hafnium zirconate (Cmmm), Co at the Hf position (Co_Hf), atoms exchanged with reservoirs of the pure elements
functional: hybrid DFT (HSE06)
remark: a hybrid suits this metal reservoir poorly; not checked against measurements
E_form at the VBM (q = -3): 17.58 eV

elemental tantalum (Im-3m), iron impurity atoms dissolved
functional: DFT (r2SCAN)
remark: this method missed its lab check on differences between solutes
equilibrium vacancy-mechanism diffusion activation energy Q, measured from its lowest-energy site: 4.13 eV

rock salt Zn0.67Mg0.33O with Ca on 4.17% of the cation sites, stress-free, one quasi-random Zn30Mg16Ca2O48 cell
functional: DFT (PBEsol)
remark: not checked against measurements
lattice parameter a: 4.270 angstrom

polar Pca2₁ phase of ZrO2 doped with N on 3.12% of anion sites and compensated by vacancies on 1.56% of O sites, (001) film, -2% biaxial strain, Zr32O61N2 supercell, uniform switching with polar and spacer layers exchanging roles
functional: DFT (PBEsol)
remark: the same calculation in r2SCAN+rVV10 missed its lab check; real films switch at far lower fields
intrinsic switching field from the maximum slope of the energy path, forward: 9.9 MV/cm
Ec,int from the path's maximum slope, backward direction: 5.9 MV/cm

amorphous In-Zn-O with In:Zn = 1:1, Zn atom (bonded to 4 O at 1.92 to 2.03 Å) (the highest in coupling of 3 such), quenched, defect-free, sample ID 7
functional: r2SCAN with semicore states
remark: such values missed their lab check; a learned potential made the glass
C_Q (e²qQ/h) of ⁶⁷Zn: 20.9 MHz

aluminium (Fm-3m), silicon impurity atom on the (111) facet, unreconstructed stepped (332) surface with 13.1 Å wide terraces separated by close-packed, {111}-microfaceted B steps, one Si every 8.5 Å along the step direction
functional: RPBE on rescaled PBEsol geometries
remark: the same calculation in r2SCAN+rVV10 missed its lab check; sensitive to the k-mesh
step-edge binding energy Eb (most favourable terrace site to most favourable step site, positive for attraction to the step): 0.34 eV
change in step energy per unit length on moving Si from the terrace to the step: -39 meV/Å
log₁₀ of the step/terrace Boltzmann population ratio per site at 25 °C (lowest-energy site of each, dilute limit): 5.7
log₁₀ of the step/terrace Boltzmann population ratio per site at 200 °C (lowest-energy site of each, dilute limit): 3.6
log₁₀ of the step/terrace Boltzmann population ratio per site at 400 °C (lowest-energy site of each, dilute limit): 2.5

the reaction Pt(CH3)3(Cp)* → Pt(CH3)3* + (Cp)* on Pt(111)
functional: optB88-vdW//rev-vdW-DF2
remark: this method puts whole depositions too far uphill
reaction energy with each species adsorbed separately: -2.38 eV

Ge(110) surface with its remaining dangling bonds terminated by H, reaction CH3* + H* → CH4(g) (recombinative desorption) at two top atoms that face each other across a trough (Ge-CH3 and Ge-H), 1.36 nm² slab cell
functional: RPBE//r2SCAN+rVV10
remark: r2SCAN+rVV10 missed its lab check on barriers; a state with two lone dangling bonds may have a lower, spin-polarized form
activation energy relative to the initial point of the path: 2.04 eV
Ea,rev (from adsorbed products): 1.32 eV

gaseous V(CH3NCH2)(N(CH3)2)3
functional: ωB97X-D3(BJ)
remark: a ground state's spin is unsure
dipole moment: 4.17 D

the reaction AlI3* → AlI2* + I* on Al/Ni-terminated NiAl(110) precovered with 3.2 CH2CHCH2 per nm², 0.94 nm² cell
functional: rev-vdW-DF2
remark: the surface itself rearranges
length of the breaking Al-I bond in the transition state: 3.11 angstrom
magnitude of the imaginary vibrational wavenumber at the saddle point, slab kept rigid: 58 1/cm
net adsorbate charge at the transition state from Bader analysis: 0.03 e
ZPE correction to the forward barrier: -0.01 eV

orthorhombic tritantalum pentanitride, Ce at the Ta position (Ce_Ta), Wyckoff position 4c, 6-fold coordinated by N, mean distance 2.08 Å, elemental reservoirs
functional: r2SCAN with HSE06 band edges
remark: not checked against measurements
formation energy with the Fermi level at midgap: 0.81 eV
defect charge state q (EF at midgap): -1 e

Ir(hfac)(CO)2* → Ir(hfac)(CO)* + CO* step on an iridium(111) surface precovered with 7.4 silicon atoms per nm², 1.61 nm² cell, hfac: hexafluoroacetylacetonate
functional: r2SCAN+rVV10//rev-vdW-DF2
remark: the same calculation in rev-vdW-DF2 missed its lab check on clean surfaces' barriers; the barrier may be too high, as the path starts above the reactants' lowest state
ETS relative to the gas-phase reactant: -2.51 eV